r2SCAN gives Sr4Nb4O11 (#123) a modulus of elasticity in shear of 83 GPa and a Young's modulus of 214 GPa.
r2SCAN gives La3Ni2B2N3 (#139) a modulus of elasticity in shear of 72 GPa and a Young's modulus of 187 GPa.
r2SCAN predicts that Pt2CuIn (#123) has a modulus of elasticity in shear of 68 GPa and a Young's modulus of 183 GPa.
r2SCAN gives Sc2GeTe4 (#12) a modulus of elasticity in shear of 24 GPa and a Young's modulus of 60 GPa.
r²SCAN+rVV10 predicts that LaSb3Te6 (#11) has a modulus of elasticity in shear of 13 GPa and a Young's modulus of 34 GPa.
r2SCAN predicts that ZnGa2GeAs4 (#121) has a modulus of elasticity in shear of 46 GPa and a Young's modulus of 113 GPa.
r2SCAN predicts that LaSi (Cmcm) has a modulus of elasticity in shear of 45 GPa and a Young's modulus of 110 GPa.
r2SCAN gives TlCu4S3 (#123) a modulus of elasticity in shear of 18 GPa and a Young's modulus of 49 GPa.
r²SCAN+rVV10 predicts that high-temperature clinoenstatite (MgSiO3) (C2/c) has a modulus of elasticity in shear of 69 GPa and a Young's modulus of 175 GPa. When MgSiO3 (enstatite, orthorhombic pyroxene) is measured, the shear modulus is 75.7 GPa (298 K, isotropic average). When MgSiO3 (phase not stated) is measured, the Young's modulus is 90 GPa (ceramic).
r2SCAN predicts that Hf3C2O (#12) has a modulus of elasticity in shear of 161 GPa and a Young's modulus of 391 GPa.
r²SCAN+U predicts that potassium cuprate(III) (#63) has a modulus of elasticity in shear of 19 GPa and a Young's modulus of 49 GPa.
r²SCAN+U+rVV10 predicts that Mn2GeI6 (#162) has a modulus of elasticity in shear of 10 GPa and a Young's modulus of 26 GPa.
r2SCAN predicts that Ti3TaAl2C2 (P3m1) has a modulus of elasticity in shear of 130 GPa and a Young's modulus of 307 GPa.
r2SCAN gives TiPt (#129) (treated as non-magnetic) a modulus of elasticity in shear of 63.6 GPa and a Young's modulus of 169 GPa.
r2SCAN predicts that Ti4Ta2Ge5 (#72) has a modulus of elasticity in shear of 94 GPa and a Young's modulus of 235 GPa.
r2SCAN gives LaRhIn (#189) (treated as non-magnetic) a modulus of elasticity in shear of 25.2 GPa and a Young's modulus of 69.2 GPa.
r2SCAN gives Gd3GaO6 (#36) a modulus of elasticity in shear of 62 GPa and a Young's modulus of 163 GPa.
r2SCAN gives Ba2HgS3 (Pnma) a modulus of elasticity in shear of 24 GPa and a Young's modulus of 61 GPa.
r2SCAN predicts that Mn5Ge (#65) has a modulus of elasticity in shear of 50 GPa and a Young's modulus of 123 GPa.
r²SCAN+rVV10 predicts that Ca2(CN2)I2 (#12) has a modulus of elasticity in shear of 11 GPa and a Young's modulus of 27 GPa.
r2SCAN gives MgMnTi2O6 (#146) a modulus of elasticity in shear of 83 GPa and a Young's modulus of 215 GPa.
r²SCAN+U predicts that KNiPO4 (Pna21) has a modulus of elasticity in shear of 29 GPa and a Young's modulus of 75 GPa.
r2SCAN gives Mg2RhCu3 (#166) a modulus of elasticity in shear of 48 GPa and a Young's modulus of 127 GPa.
r2SCAN gives Cs2Ca2TeO6 (C2/m) a modulus of elasticity in shear of 26 GPa and a Young's modulus of 68 GPa.